DFT results

Crystal, Symmetry, Case, Theory, Remark, Result
HgP2, P6_3/mmc, "(11-20) surface plane, 8.2 Å film", PBEsol, -, surface energy 0.60 J/m²
orthorhombic platinum monosilicide, Pnma, "(110) surface plane, 7.6 Å film", HSE06, doubtful: it includes the strain energy of another functional's geometry, surface energy 1.58 J/m²
La3NPBi, P2_1/m, "(010) surface plane, 4.3 Å film", HSE06, -, electron affinity 2.44 eV
In2AlSb3, P1, "selenium-for-antimony substitution (SeSb) (next to 3 Al, 1 In and 2 Sb), 1 in 18", HSE03, -, density of states within about 0.4 eV of the Fermi level 0.341 states/eV per atom
Pt3Ge2Si2, C2/m, "(001) surface plane, 14.9 Å film", HSE06, -, work function 4.67 eV
Cs2Mn3Se4, Ibam, "neutral vacant manganese site (VMn) (site 1 of 2), 36-atom cell", TM, not the ground state; doubtful, net spin moment of the cell 35 μB; largest spin moment on one atom 4.307 μB
Ca4Pd2N, I4/mmm, "(100) surface plane, 7.0 Å film", rev-vdW-DF2, "doubtful: the k-mesh, or the interpolation on it, may be too coarse", density of states within about 0.2 eV of the Fermi level 0.360 states/eV per atom
NaFeSO4F, P-1, "nitrogen-for-oxygen substitution (NO) (site 4 of 4), 1 in 16", r²SCAN, "doubtful: the moment doesn't fit the electron count, so bands are partly filled on this k-mesh", net spin moment of the cell 0.506 μB; largest spin moment on one atom 3.767 μB
hexagonal LaH3O3, P63/m, "neutral O interstitial, 28-atom cell", HSE06, -, largest shift of a host atom 1.029 Å
Sr2Ca2SbBiO, I4mm, "(100) surface plane, 9.5 Å film", HISS+SOC, doubtful: it includes the strain energy of another functional's geometry, surface energy 0.89 J/m²
BaMg6Sn2, P4/mmm, "neutral Ba vacancy, 36-atom cell, from the pure elements", PET-OMAD-S (machine-learned potential), -, defect formation energy 3.01 eV
Si7C3, I-4m2, "neutral Si vacancy (site 3 of 4), 50-atom cell", LDA, -, density of states within about 0.4 eV of the Fermi level 0.086 states/eV per atom
Ca2YGa6, P6/mmm, "(10-10) surface plane, 19.0 Å film", PBEsol, -, calculated band gap 0.00 eV
TiMnRhSn, F-43m, -, HSE06, "doubtful: a missing or small moment may come from starting with too little spin, or none", calculated widest gap near the Fermi level 0.772 eV; calculated gap between filled and empty levels 0.772 eV
MgAg2GaF7, Imma, "chlorine-for-fluorine substitution (ClF) (next to 1 Ga), 1 in 28", DD-r2SCANH, -, calculated widest gap near the Fermi level 6.219 eV; calculated gap between filled and empty levels 6.219 eV
Y5RuAg4, P4/mmm, "(110) surface plane, 9.9 Å film", r²SCAN, -, work function 3.37 eV